DFT results

[LAK + defect scattering theory] TiSi2 (space group Fddd), Sn on Si's site, with a the shortest axis and c the longest (remark: not checked against measurements): Δρ_0,avg/c in the dilute limit = 2.04 μΩ cm per at.%